Simulation summary

We ran MACE-MPA-0 (machine-learned potential) on tetragonal Hf2 Ir1 in P4/mmm and found that its lowest optical-branch frequency at the BZ center (negative for an imaginary mode) is 56.38 cm-1. We ran LDA on hexagonal Se1 Te2 in P6₃mc (+3% strain along the [1-100] axis, no transverse cell relaxation) (remark: without LO-TO splitting) and found that its highest Γ-point phonon frequency is 189 cm-1. We ran r2SCAN on Zr2Pt2GePb in R3m and found that its ε(0) is 21.2. We ran PBEsol on tetragonal Hf₂Si (dihafnium silicide) in I4/mcm and found that its mean density of states in a window of roughly ±0.2 eV centred on E_F is 0.413 states/eV per atom. When tetragonal Co3 Ru3 Ta1 W1 in P4mm is calculated with SevenNet-0 (machine-learned potential), the C44 is 85.31 GPa, the Hill-averaged Poisson ratio is 0.402, the aggregate compressional wave velocity V_P is 5.044 km/s, the transverse acoustic velocity v_T in polycrystalline form is 2.039 km/s and the Debye characteristic temperature from elastic data is 289.6 K. We ran r2SCAN+SOC on monoclinic As1 Ge5 W3 in C2 (constrained to the Ta₃Ge₅As lattice) and found that its mean density of states in a window of roughly ±0.2 eV centred on E_F is 0.404 states/eV per atom. We ran HSE06 on monoclinic Ge2 I6 Sr1 in C2/m and found that its calculated energy gap is 2.94 eV. We ran LDA on rhombohedral InGaZnO₄ (indium gallium zinc oxide) in R3m ((10-10) plane strained biaxially by +1%) and found that its calculated energy gap is 1.21 eV. In experiments on unstrained InGaZnO4 (phase not stated), the band gap is 3.4 eV.